Calculated properties

At the LDA level, GeBr$_{4}$ [P$\bar{4}$3m] shows a computed E$_{g}$ of 1.65 eV.